When URh2Sn (Pnma) is calculated with r2SCAN, the volume is 18.9 Å³ per atom.
We ran r²SCAN+rVV10 on the terbium selenide Tb₅Se₄ (R3̄m) and found that its formation energy is -1.82 eV per atom.